Cd2PdO4 (space group Pbam)
functional: r2SCAN shifted to the HSE06 gap
refractive index n (λ → ∞): 2.53
high-frequency relative permittivity: 6.40
index of refraction n for 589 nm light: 2.73
optical birefringence (λ → ∞): 0.115
Δn at 589 nm: 0.145
photon energy hν at the 1 per micron onset of direct absorption: 2.76 eV